First-principles data

* tetragonal BaSr2Ca3 (P4/mmm, tetragonal), (110) facet, 6.5 Å thick: DFT-PBEsol (remark: doubtful: the cells may differ in a second way, such as a distortion that only some of them made, so their differences needn't come from the stated change) workfunction 2.5 eV
* monoclinic TiNbSi4 (C2/m, monoclinic), (100) facet, 20.4 Å thick: r2SCAN+SOC workfunction 4.4 eV